Simulation summary

| Compound | Case | Theory | Remark | Result |
|---|---|---|---|---|
| substitutional O impurity at a lattice site 0.7 Å beneath the (10-10) surface of Ru | O relaxes off the site | rev-vdW-DF2 | this method missed its lab check on pure metals; metastable, as the impurity lies lower away from the site | E_f(O_Ru) referenced to H2O(g) − H2(g) and solid Ru 1.21 eV; segregation energy relative to the equivalent site 4.6 Å below the surface (negative if this site is favored) -2.50 eV |
| CpH* on Rh(211) | - | detailed balance with unit sticking on optB88-vdW//rev-vdW-DF2 | the same calculation in rev-vdW-DF2 missed its lab check on binding energies | common logarithm of the desorption rate coefficient k_des in s⁻¹ at 200 °C -10.4; common logarithm of the desorption rate coefficient k_des in s⁻¹ at 300 °C -5.5; common logarithm of the desorption rate coefficient k_des in s⁻¹ at 400 °C -2.1 |
| O vacancy in amorphous In–Ga–O with a cation ratio In:Ga of 1:1 | 180-atom sample no. 2, Fermi level at the conduction band minimum, against ½O2 | r2SCAN | a learned potential made the glass; not checked against measurements; corrected for the glass's own relaxation | defect formation energy at the lowest-energy site, q = +2 1.93 eV |
| gaseous Zr(NHMe)4 | name: tetrakis(methylamido)zirconium | ωB97M-V//ωB97X-D3(BJ) | - | weight of N-centered 2p orbitals in the vertical-ionization hole orbital 82 %; weight of H-centered 1s orbitals in the vertical-ionization hole orbital 10 %; weight of Zr-centered 4d orbitals in the vertical-ionization hole orbital 4 %; RMS radius of the orbital vacated by vertical ionization 2.0 Å |
| pristine (-111) facet of m-HfO2 | C atom (in C5H7O2; bonded to O and 2 C; one of 2 alike) of reacted acetylacetone (enol) (split into C5H7O2 (on Hf) and H (on O)), coverage 0.76 per nm² | r2SCAN ΔSCF on r2SCAN+rVV10 geometries | not checked against measurements; other products may be lower | initial-state part of the C 1s shift (relative to C bonded to O and 2 C in gaseous Hacac, 1.31, 1.38 and 1.49 Å from its heavy neighbours) 0.77 eV |
| amorphous In-Ga-Zn oxide (In:Ga:Zn = 1:3:6) | O atom (bonded to 1 Ga and 3 Zn; 2.79 Å from the defect) at an O vacancy holding two H (charge +2; as one H on metal and a hydroxyl; the missing O was bonded to 1 Ga and 3 Zn; nearest metals Ga at 1.7 Å, Zn at 2.0 Å, Zn at 2.1 Å, Zn at 2.4 Å and Ga at 3.3 Å) | r2SCAN | not checked against measurements; a learned potential made the glass; includes a lasting rearrangement of the glass; without the cell's charged background, about 0.2 eV higher per unit of positive charge; with the core hole its sign may differ | initial-state O 1s core-level shift (CLS) from the mean O binding energy in the defect-free film -0.27 eV; O 1s binding energy shift without final-state effects, relative to the same atom in the absence of the defect 0.15 eV |
| gaseous SiH2ClI⁺ | doublet, cation of: chloroiodosilane | ωB97X-D3(BJ) | - | integrated spin density on the Cl atom (Hirshfeld partitioning) 0.10; integrated spin density on the I atom (Hirshfeld partitioning) 0.89 |
| gas-phase dissociation HfF4(NMe3)⁻ → HfF4⁻ + NMe3 | - | ωB97M-V//ωB97X-D3(BJ) | not checked against measurements; the ion is at best metastable; a dipole-bound anion wouldn't show in this basis | dissociation energy D_0 0.43 eV |